Crystal & Space group & System & Functional & Formation energy from the elements [eV per atom] & measured \\
\hline
ThZr$_{5}$Ni$_{2}$ & Cm, monoclinic & - & r2SCAN meta-GGA & -0.18 & - \\
Er(OH)Se & Pnnm, orthorhombic & - & r²SCAN+rVV10 & -2.22 & - \\
BaNiTiO$_{4}$ & I4/mmm, tetragonal & - & r²SCAN+U & -2.75 & - \\
Y2Be2SiO7 & P-421m & - & r2SCAN meta-GGA & -3.45 & - \\
FeHf$_{2}$ZrN$_{5}$ & Cm, monoclinic & - & r2SCAN meta-GGA & -1.44 & - \\
Tm$_{2}$GeTe$_{4}$ & P2/c, monoclinic & - & r²SCAN+rVV10 & -1.17 & - \\
Ba$_{3}$YWAs$_{5}$ & P2$_{1}$/c, monoclinic & - & r2SCAN meta-GGA & -1.09 & - \\
BN2 & Pa-3 & - & r2SCAN meta-GGA & 0.54 & - \\
Fe9Sn & P-1 & - & r2SCAN meta-GGA & 0.02 & - \\
Y5N4 & I4/m & - & r2SCAN meta-GGA & -1.71 & - \\
Gd$_{2}$MoO$_{5}$ & P6$_{3}$/mmc, hexagonal & - & r2SCAN meta-GGA & -2.92 & - \\
CuFeSc$_{2}$O$_{5}$ & P-6m2, hexagonal & - & r2SCAN meta-GGA & -2.67 & - \\
Fe$_{3}$MoO$_{6}$ & Ia-3, cubic & - & HSE06 hybrid DFT & -1.71 & - \\
Sn$_{2}$Ge & R-3m, rhombohedral & - & r2SCAN meta-GGA & 0.24 & - \\
LiCu$_{2}$BP$_{2}$O$_{8}$(OH)$_{2}$ & C2/c, monoclinic & - & r2SCAN meta-GGA & -1.88 & - \\
Lu$_{2}$RuO$_{5}$ & P4$_{2}$/m, tetragonal & spin-restricted & r2SCAN meta-GGA & -2.77 & - \\
BiAlO$_{3}$ & Pnma, orthorhombic & - & optB86b-vdW & -2.27 & - \\
Ti$_{2}$W$_{8}$Fe$_{5}$ & P4$_{2}$/mnm, tetragonal & - & DFT (PBEsol) & -0.06 & - \\
Zn$_{4}$InP$_{5}$ & P-3m1, trigonal & - & r²SCAN+rVV10 & -0.02 & - \\
Fe3S2I5 & I-4 & - & r²SCAN+U+rVV10 & -0.22 & - \\
HfV$_{6}$Rh & P1, triclinic & - & r2SCAN meta-GGA & -0.21 & - \\
titanium(II) oxide & Pm-3m, cubic & - & r²SCAN+U & -2.49 & TiO (phase not stated): formation enthalpy -543 kJ/mol (298 K) \\
YAu$_{2}$O$_{4}$ & C2/c, monoclinic & - & r2SCAN meta-GGA & -1.49 & - \\
LuMgTiH$_{7}$ & P3m1, trigonal & - & r²SCAN+rVV10 & -0.47 & - \\
Fe$_{7}$CoRh$_{6}$ & R-3, rhombohedral & - & r2SCAN meta-GGA & -0.22 & - \\
NbWS$_{5}$ & P2$_{1}$, monoclinic & - & r²SCAN+rVV10 & -0.90 & - \\
YMnAsTe & Pmmn, orthorhombic & - & r²SCAN+rVV10 & -1.16 & - \\
V$_{2}$RuAg & P4/nmm, tetragonal & - & r2SCAN meta-GGA & -0.25 & - \\
Zn$_{3}$PoO$_{6}$ & R3, rhombohedral & - & r2SCAN meta-GGA & -1.24 & - \\
Bi2Mo3O12 & P21/c & - & r²SCAN+rVV10 & -1.95 & - \\
HoMnPS & P-3m1 & - & r²SCAN+rVV10 & -1.47 & - \\
BaSr2MoSe6 & I4/mcm & - & r2SCAN meta-GGA & -1.41 & - \\